{"compound": "HfZrTi2O8", "space_group": "P-4m2", "method": "PBEsol0", "remark": "doubtful: it includes the strain energy of another functional's geometry", "HfZr3O8–HfTi3O8 mixing energy (P-4m2 endmembers as reference) [meV/atom]": 33.42}